First-principles data

Formula, System, Method, Hirshfeld spin population on the C atom, Hirshfeld spin population on the S atom
gaseous CF3SO3H⁻, "doublet, in loosely held pieces, anion of: trifluoromethanesulfonic acid", ωB97X-D3(BJ), 0.66, 0.06